First-principles data

1. the gas-phase reaction [ScCl3]2 → 2 ScCl3: PBE0-D3(BJ) (remark: not checked against measurements) dissociation enthalpy at 298 K 197.0 kJ/mol, reaction entropy at 298 K and 1 bar 172 J/(mol K)
2. the gas-phase dissociation MnH(CO)2 → Mn(CO)2 + H: r2SCAN-D4//ωB97X-D3(BJ) (remark: not checked against measurements; a ground state's spin is unsure) bond dissociation energy at 0 K 1.95 eV
3. initially bare W(110), after adsorbing 4.7 H per nm², reaction 1/2 H2(g) → H(surface), 0.85 nm² cell: RPBE//r2SCAN+rVV10 (remark: r2SCAN+rVV10 missed its lab check) mean reaction energy (from zero up to this coverage) -0.61 eV, mean reaction energy (from 3.5 per nm² up to this coverage) -0.58 eV
4. amorphous SiO2 with 4.1 OH per nm², reaction O-H* + RuCp2 → O-Ru(C5H5)* + CpH (RuCp2 = bis(cyclopentadienyl)ruthenium), 1.45 nm² cell, gas at 10 Pa: transition-state theory on optB88-vdW//r2SCAN+rVV10 (remark: not checked against measurements; includes a surface proton's move; one patch of a glass that a learned potential made; the reference surface relaxed to a lower form; the slab has a lower form) Arrhenius activation energy of desorption of the gaseous product (250 °C) 0.97 eV, log10 of the rate constant of desorption of the gaseous product in s⁻¹ (250 °C) 8.6
5. H/Ge(100)-(2×1) with H-Ge-Ge-H dimers, etch step (*Ge)2(*GeH)GeH + H2O(g) + H2O(g) → (*Ge)2(*GeH)Ge(OH) + H2(g) + H2O(g) (H2O replacing H, with a second H2O as the proton's relay), lateral cell size: 1.28 nm²: rev-vdW-DF2//r2SCAN+rVV10 (remark: r2SCAN+rVV10 missed its lab check on barriers) activation barrier (from the adsorbed state) 1.51 eV, transition-state energy (relative to the separated reactants) 0.92 eV, reverse barrier (from the adsorbed products) 1.50 eV, overall barrier (largest rise from any state to a later one, desorption included) 1.51 eV
6. gas-phase reaction SiF2(CH3)2 → C2H6 + SiF2: CCSD(T)//PBE0-D3(BJ) (remark: not checked against measurements) reaction enthalpy at 298 K 209.8 kJ/mol
7. beta-silicon nitride in #176, P_Si center, total magnetic moment 1 μB for q = 0 and 0 μB for q = -1, metastable configuration at q = 0: DD-r2SCAN (remark: one charge is never the lowest (negative U); it has rearranged away from the named sites) mass-weighted displacement ΔQ between the charge states (0/-1) 8.24 amu^½ Å, largest displacement of an atom between the charge states (0/-1) 1.37 Å
8. wurtzite AlN co-doped with Zn (25% of cation sites) and Zr (25% of cation sites), zero pressure, single Al24Zn12Zr12N48 SQS realization, uniform (no nucleation or domain walls) switching through the layered hexagonal structure: r²SCAN (remark: the same calculation in r2SCAN+rVV10 missed its lab check; real films switch at far lower fields) intrinsic coercive field from the path's steepest slope (forward) 15.9 MV/cm, intrinsic coercive field from the path's steepest slope (backward) 16.9 MV/cm
9. orthorhombic iridium monosilicide, after r2SCAN structural relaxation, unit cell with b < a < c: PBEsol + Boltzmann transport with a constant mean free path (remark: the same calculation in r2SCAN missed its lab check; the lattice has imaginary phonons at 295 K in one or more functionals; so anisotropic that a polycrystal's value can lie far from the mean) apparent carrier density from the size of the mean Hall coefficient at 295 K 1.09 ×10²² cm⁻³, Hall mobility at 295 K per nm of mean free path 3.45 cm²/(V s)
10. low-density amorphous InGaZnO4 (5.24 g/cm³), Ga atom (bonded to 4 O; 2.94 Å from the defect) at interstitial H (charge -1; as H on metal; nearest metals Ga at 1.6 Å, In at 2.0 Å, Ga at 2.9 Å, Ga at 3.1 Å and Ga at 3.1 Å): LAK on r2SCAN geometries (remark: such values missed their lab check; a learned potential made the glass; usually not the lowest form at this charge) quadrupole coupling C_Q of ⁷¹Ga -20.2 MHz
11. single interstitial Zn atom in a-Ti42C17N41, initial guess: largest voids, structure relaxed, mean across sites: r²SCAN (remark: a learned potential made the glass) Bader charge of Zn (at rest) 0.71 e, Bader volume of Zn (at rest) 12.3 Å³, magnetic moment of Zn (at rest) 0.0 μB, distance from Zn to its nearest atom (at rest) 2.02 Å
12. gaseous CoClBr⁺, quintet, cation of: bromochlorocobalt: ωB97X-D3(BJ) Co-Cl distance 2.035 Å, Co-Br distance 2.207 Å, Br-Co-Cl angle 180 degrees
13. isolated slab of 3 cation layers cleaved from bulk Fm-3m fluorite CeO2 parallel to (110), clean slab: r2SCAN+rVV10 (remark: not checked against measurements) mean bond length in cation layer 1 (counted from the surface, mean of both faces) 2.283 Å, mean bond length in cation layer 2 (counted from the surface, mean of both faces) 2.361 Å
14. adsorbate-free Mo(110), Zn atom (bonded to 2 C, and to 4 Mo of the surface) of intact adsorbed ZnEt2, 0.89 nm⁻² coverage: r2SCAN+rVV10 (remark: at best metastable, as a reacted form is lower) shortest bond length Zn-C 1.98 Å, longest bond length Zn-C 2.21 Å, shortest bond length Zn-Mo (to the surface) 2.58 Å, longest bond length Zn-Mo (to the surface) 3.10 Å, height above the adsorbate-free surface's top heavy atom 2.1 Å
15. 3C-silicon carbide, Va_Si-O_C complex, S = 3/2 defect in 3C, Q = +1, ~C_3v: r2SCAN on HSE06 geometries (remark: such values missed their lab check; a state with opposed spins is lower; not HSE06's ground state; not corrected for spin contamination) zero-field splitting D (spin-spin part only) 1476 MHz, size of the zero-field splitting E (spin-spin part only) 0.00 MHz
16. amorphous oxide of In and Ga in the atomic ratio 1:1, In atom (bonded to 6 O; 3.18 Å from the defect) at interstitial H (charge -1; as a hydroxyl; nearest metals Ga at 2.5 Å, In at 2.6 Å, In at 2.8 Å, In at 2.9 Å and In at 3.0 Å): LAK on r2SCAN geometries (remark: such values missed their lab check, which had only other elements; a learned potential made the glass; metals trap two of the electrons, and in HSE06 such forms are almost never as stable as charge +1; includes a lasting rearrangement of the glass; the sign means little, as η is near 1) quadrupole coupling C_Q of ¹¹⁵In 205 MHz